Simulation summary

Compound  Case  Theory  Remark  Result
wurtzite GaN with Sc on 16.7% of the cation sites  (0001) film at +2% biaxial strain, one quasi-random Ga40Sc8N48 cell, single domain  PBEsol  the same calculation in r2SCAN+rVV10 missed its lab check  piezoelectric strain coefficient d33,f of a clamped thin film, normal to the film plane 6.46 pm/V
polar orthorhombic (Pca21) ZrO2 with La on 12.5% of the cation sites and Ta on 12.5% of the cation sites  stress-free, one quasi-random Zr24La4Ta4O64 cell, single domain, axis 1 the long one and 3 along the polarization as counted from fluorite  PBEsol  not checked against measurements; the polar phase is strongly distorted; functionals disagree widely  effective piezoelectric coefficient d33,f of a clamped film along c -23.98 pm/V
polar Pca2₁ phase of Hf0.5Zr0.5O2 with 6.25 cat.% La and compensating vacancies on 1.56% of O sites  biaxially strained (-2%) (111) film, one Hf15Zr15La2O63 special quasi-random supercell, monodomain state, direction 1 the long axis and direction 3 the polar axis, with P measured from fluorite  r2SCAN  not checked against measurements  piezoelectric strain coefficient d33,f of a clamped thin film, normal to the film plane -6.51 pm/V
polar Pca2₁ phase of HfO2 with 3.12 cat.% Sr and compensating vacancies on 1.56% of O sites  biaxially strained (-3%) (111) film, one Hf31SrO63 special quasi-random supercell, monodomain state, direction 1 the long axis and direction 3 the polar axis, with P measured from fluorite  r²SCAN+rVV10  not checked against measurements  piezoelectric strain coefficient d33,f of a clamped thin film, normal to the film plane -4.12 pm/V
wurtzite ZnO with Ca on 25% of the cation sites  (0001) film at -1% biaxial strain, one quasi-random Zn36Ca12O48 cell, single domain  r2SCAN  the same calculation in r2SCAN+rVV10 missed its lab check  piezoelectric strain coefficient d33,f of a clamped thin film, normal to the film plane 10.53 pm/V
wurtzite AlN co-doped with Mg (16.7% of cation sites) and Ta (8.33% of cation sites)  film orientation (0001), +2% biaxial strain, single quasi-random Al36Mg8Ta4N48 supercell, mono-domain  PBEsol  the same calculation in r2SCAN+rVV10 missed its lab check  piezoelectric strain coefficient d33,f of a clamped thin film, normal to the film plane 12.50 pm/V
cerium-doped ZrO2 in the polar Pca2_1 phase, Ce on 12.5% of cation sites  biaxially strained (-2%) (001) film, one Zr28Ce4O64 special quasi-random supercell, monodomain state, direction 1 the long axis and direction 3 the polar axis, with P measured from fluorite  r²SCAN+rVV10  not checked against measurements  piezoelectric strain coefficient d33,f of a clamped thin film, normal to the film plane -2.70 pm/V
wurtzite AlN co-doped with Mg (25% of cation sites) and Ta (12.5% of cation sites)  film orientation (0001), +2% biaxial strain, single quasi-random Al30Mg12Ta6N48 supercell, mono-domain  r2SCAN  the same calculation in r2SCAN+rVV10 missed its lab check  piezoelectric strain coefficient d33,f of a clamped thin film, normal to the film plane 15.22 pm/V
polar Pca2₁ phase of HfO2 with 6.25 cat.% La and compensating vacancies on 1.56% of O sites  biaxially strained (-2%) (001) film, one Hf30La2O63 special quasi-random supercell, monodomain state, direction 1 the long axis and direction 3 the polar axis, with P measured from fluorite  r²SCAN+rVV10  not checked against measurements  piezoelectric strain coefficient d33,f of a clamped thin film, normal to the film plane -2.21 pm/V
polar Pca2₁ phase of HfO2 with 6.25 cat.% Ca and compensating vacancies on 3.12% of O sites  biaxially strained (-2%) (111) film, one Hf30Ca2O62 special quasi-random supercell, monodomain state, direction 1 the long axis and direction 3 the polar axis, with P measured from fluorite  r²SCAN+rVV10  not checked against measurements  piezoelectric strain coefficient d33,f of a clamped thin film, normal to the film plane -3.70 pm/V
In-doped wurtzite AlN with In on 16.7% of cation sites  film orientation (0001), -1% biaxial strain, single quasi-random Al40In8N48 supercell, mono-domain  r2SCAN  the same calculation in r2SCAN+rVV10 missed its lab check  piezoelectric strain coefficient d33,f of a clamped thin film, normal to the film plane 3.02 pm/V
polar orthorhombic (Pca21) Hf0.5Zr0.5O2  (111) film at +2% biaxial strain, one quasi-random Hf16Zr16O64 cell, single domain, axis 1 the long one and 3 along the polarization as counted from fluorite  LDA  not checked against measurements  piezoelectric strain coefficient d33,f of a clamped thin film, normal to the film plane -0.76 pm/V
Pca2₁ ZrO2 with La on 6.25% and Nb on 6.25% of the cation sites  biaxially strained (-2%) (001) film, one Zr28La2Nb2O64 special quasi-random supercell, monodomain state, direction 1 the long axis and direction 3 the polar axis, with P measured from fluorite  PBEsol  not checked against measurements  piezoelectric strain coefficient d33,f of a clamped thin film, normal to the film plane -3.27 pm/V
polar Pca2₁ phase of ZrO2 with 6.25 cat.% Ga and compensating vacancies on 1.56% of O sites  biaxially strained (+3%) (001) film, one Zr30Ga2O63 special quasi-random supercell, monodomain state, direction 1 the long axis and direction 3 the polar axis, with P measured from fluorite  r²SCAN+rVV10  not checked against measurements; the polar phase is strongly distorted  piezoelectric strain coefficient d33,f of a clamped thin film, normal to the film plane -6.59 pm/V
polar orthorhombic (Pca21) Hf0.5Zr0.5O2 with Sr on 6.25% of the cation sites and compensating vacancies on 3.12% of the O sites  (111) film at +2% biaxial strain, one quasi-random Hf15Zr15Sr2O62 cell, single domain, axis 1 the long one and 3 along the polarization as counted from fluorite  r²SCAN+rVV10  not checked against measurements  piezoelectric strain coefficient d33,f of a clamped thin film, normal to the film plane 1.23 pm/V
tin-doped HfO2 in the polar Pca2_1 phase, Sn on 6.25% of cation sites  biaxially strained (-2%) (001) film, one Hf30Sn2O64 special quasi-random supercell, monodomain state, direction 1 the long axis and direction 3 the polar axis, with P measured from fluorite  PBEsol  not checked against measurements  piezoelectric strain coefficient d33,f of a clamped thin film, normal to the film plane -2.05 pm/V
wurtzite AlN  (0001) film at -2% biaxial strain, single domain  PBEsol  not checked against measurements  piezoelectric strain coefficient d33,f of a clamped thin film, normal to the film plane 3.00 pm/V
titanium-doped ZrO2 in the polar Pca2_1 phase, Ti on 6.25% of cation sites  biaxially strained (+1%) (001) film, one Zr30Ti2O64 special quasi-random supercell, monodomain state, direction 1 the long axis and direction 3 the polar axis, with P measured from fluorite  PBEsol  not checked against measurements  piezoelectric strain coefficient d33,f of a clamped thin film, normal to the film plane -6.48 pm/V
wurtzite AlN co-doped with Zn (16.7% of cation sites) and Zr (16.7% of cation sites)  film orientation (0001), -3% biaxial strain, single quasi-random Al32Zn8Zr8N48 supercell, mono-domain  r²SCAN+rVV10  this method missed its lab check  piezoelectric strain coefficient d33,f of a clamped thin film, normal to the film plane 4.11 pm/V
polar Pca2₁ phase of ZrO2 with 3.12 cat.% Sr and compensating vacancies on 1.56% of O sites  biaxially strained (-2%) (001) film, one Zr31SrO63 special quasi-random supercell, monodomain state, direction 1 the long axis and direction 3 the polar axis, with P measured from fluorite  PBEsol  not checked against measurements; functionals disagree widely  piezoelectric strain coefficient d33,f of a clamped thin film, normal to the film plane -2.52 pm/V
wurtzite GaN co-doped with Mg (16.7% of cation sites) and Hf (16.7% of cation sites)  film orientation (0001), -2% biaxial strain, single quasi-random Ga32Mg8Hf8N48 supercell, mono-domain  LDA  the same calculation in r2SCAN+rVV10 missed its lab check  piezoelectric strain coefficient d33,f of a clamped thin film, normal to the film plane 3.69 pm/V
polar orthorhombic (Pca21) Hf0.5Zr0.5O2 with Mg on 6.25% of the cation sites and compensating vacancies on 3.12% of the O sites  (111) film at +2% biaxial strain, one quasi-random Hf15Zr15Mg2O62 cell, single domain, axis 1 the long one and 3 along the polarization as counted from fluorite  PBEsol  not checked against measurements  piezoelectric strain coefficient d33,f of a clamped thin film, normal to the film plane 3.90 pm/V
silicon-doped Hf0.5Zr0.5O2 in the polar Pca2_1 phase, Si on 6.25% of cation sites  biaxially strained (-2%) (001) film, one Hf15Zr15Si2O64 special quasi-random supercell, monodomain state, direction 1 the long axis and direction 3 the polar axis, with P measured from fluorite  PBEsol  not checked against measurements  piezoelectric strain coefficient d33,f of a clamped thin film, normal to the film plane -3.55 pm/V
polar Pca2₁ phase of ZrO2 with 3.12 cat.% Ca and compensating vacancies on 1.56% of O sites  biaxially strained (+2%) (111) film, one Zr31CaO63 special quasi-random supercell, monodomain state, direction 1 the long axis and direction 3 the polar axis, with P measured from fluorite  LDA  not checked against measurements  piezoelectric strain coefficient d33,f of a clamped thin film, normal to the film plane 4.50 pm/V
titanium-doped HfO2 in the polar Pca2_1 phase, Ti on 12.5% of cation sites  biaxially strained (+2%) (111) film, one Hf28Ti4O64 special quasi-random supercell, monodomain state, direction 1 the long axis and direction 3 the polar axis, with P measured from fluorite  PBEsol  not checked against measurements  piezoelectric strain coefficient d33,f of a clamped thin film, normal to the film plane -4.28 pm/V
silicon-doped HfO2 in the polar Pca2_1 phase, Si on 6.25% of cation sites  stress-free, one Hf30Si2O64 SQS, monodomain, 1 = long axis, 3 = polarization direction with fluorite as the nonpolar reference  HSE06  not checked against measurements  effective piezoelectric coefficient d33,f of a clamped film along c -6.91 pm/V
Si-doped wurtzite Al0.75Sc0.25N with Si on 6.25% of cation sites and charge-compensating vacancies on 2.08% of cation sites  film orientation (0001), +1% biaxial strain, single quasi-random Al32Sc12Si3N48 supercell, mono-domain  r²SCAN+rVV10  this method missed its lab check  piezoelectric strain coefficient d33,f of a clamped thin film, normal to the film plane 11.56 pm/V
wurtzite ZnO with Be on 25% of the cation sites  (0001) film at -1% biaxial strain, one quasi-random Zn36Be12O48 cell, single domain  LDA  the same calculation in r2SCAN+rVV10 missed its lab check  piezoelectric strain coefficient d33,f of a clamped thin film, normal to the film plane 3.49 pm/V
polar Pca2₁ phase of Hf0.5Zr0.5O2 with 12.5 cat.% Al and compensating vacancies on 3.12% of O sites  biaxially strained (0%) (001) film, one Hf14Zr14Al4O62 special quasi-random supercell, monodomain state, direction 1 the long axis and direction 3 the polar axis, with P measured from fluorite  PBEsol  not checked against measurements; the polar phase is strongly distorted; a more distorted form of the stress-free polar phase is lower; linear only in small strains  piezoelectric strain coefficient d33,f of a clamped thin film, normal to the film plane -34.49 pm/V
Mg-doped wurtzite ZnO with Mg on 50% of cation sites  film orientation (0001), -3% biaxial strain, single quasi-random Zn24Mg24O48 supercell, mono-domain  r²SCAN+rVV10  this method missed its lab check  piezoelectric strain coefficient d33,f of a clamped thin film, normal to the film plane 4.26 pm/V
Pca2₁ Hf0.5Zr0.5O2 with Y on 6.25% and Ta on 6.25% of the cation sites  biaxially strained (-2%) (001) film, one Hf14Zr14Y2Ta2O64 special quasi-random supercell, monodomain state, direction 1 the long axis and direction 3 the polar axis, with P measured from fluorite  LDA  not checked against measurements  piezoelectric strain coefficient d33,f of a clamped thin film, normal to the film plane -2.62 pm/V
In-doped wurtzite GaN with In on 33.3% of cation sites  film orientation (0001), -3% biaxial strain, single quasi-random Ga32In16N48 supercell, mono-domain  r²SCAN+rVV10  this method missed its lab check  piezoelectric strain coefficient d33,f of a clamped thin film, normal to the film plane 1.57 pm/V